Calculated properties

We ran r2SCAN+rVV10 on the band of the bend of GeH bonded to Ge and two Si (4 modes per cell) at the reacting site before the step H* + H* → H2(g) (at the two atoms of one dimer (Ge-H and Ge-H)) on otherwise clean Si(001)-2×1 (2.4 nm² cell) (remark: not checked against measurements) and found that its absolute IR intensity A per cell (E-field perpendicular to the surface) is 0.1 km/mol. We ran r2SCAN+rVV10 on the band of the symmetric Hf-N stretch of N bonded to two C and Hf (mixed with the rock of CH3 bonded to N; symmetric N-C stretch of CH3 bonded to N; one mode per cell) at the reacting site after the step O-H* + Hf(NMe2)4 → O-Hf(NMe2)3* + HNMe2 on (0001)-oriented β-Si$_{3}$N$_{4}$ with 6.0 OH and 6.0 NH surface species per nm² (1.5 nm² cell) (remark: not checked against measurements; the product may have lower forms; less sure, as it couples to atoms that were held) and found that its absolute IR intensity A per cell (E-field perpendicular to the surface) is 2.7 km/mol. We ran r2SCAN+rVV10 on the band of the C-H stretch of CH bonded to two C and two Mo (4 modes per cell) at the reacting site before the step C5H5* + H* → CpH (earlier: CpH dissociates at a bond to H) on bare Mo(110) (1.1 nm² cell) (remark: not checked against measurements) and found that its absolute IR intensity A per cell (E-field perpendicular to the surface) is 1.0 km/mol. We ran r2SCAN+rVV10 on the band of the bend of OH bonded to Si (the highest in wavenumber of 3 such; one mode per cell) at the reacting site before the step Hf-O-H* + TiCl4 → Hf-O-TiCl3* + HCl (earlier: HfCl4 binds at O-H and loses Cl as HCl, then H2O replaces the grafted group's Cl with OH, releasing HCl (three times)) on hydroxylated α-cristobalite SiO$_{2}$(101) (single silanols, 4.9 OH/nm²) (1.6 nm² cell) (remark: not checked against measurements) and found that its absolute IR intensity A per cell (E-field perpendicular to the surface) is 45 km/mol.